Computed values

compound	symmetry	case	method	distance between the Ga-As neighbours that the load stretches most (at 38.5% shear strain) [Å]	distance between the Ga-As neighbours that the load stretches most (at 42% shear strain) [Å]	distance between the Ga-As neighbours that the load stretches most (at 43.8% shear strain) [Å]	distance between the Ga-As neighbours that the load stretches most (at 44.6% shear strain) [Å]
GaAs	#216	ordered substitutional alloy with Si occupying 1/8 of the Ga sites, neutral Ga$_7$SiAs$_8$ supercell, space group F-43m, (111)[11-2] shear, all other stress components relaxed	DFT (r2SCAN)	2.615	2.644	2.674	2.740